Simulation summary

| Crystal | System | Method | Remark | ¹⁷O quadrupolar coupling constant C_Q [MHz] |
|---|---|---|---|---|
| amorphous 3:1:1 indium-gallium-zinc oxide | O atom (bonded to 2 In and 1 Zn; 2.11 Å from the defect) at interstitial H (charge -1; as a hydroxyl; nearest metals In at 2.5 Å, Zn at 2.7 Å, In at 2.7 Å, In at 2.8 Å and In at 3.1 Å) | HSE06 on r2SCAN geometries | such values missed their lab check; a learned potential made the glass; it may ionize in a larger cell; metals trap two of the electrons, and in HSE06 such forms are almost never as stable as charge +1; includes a lasting rearrangement of the glass; the sign means little, as η is near 1 | -4.85 |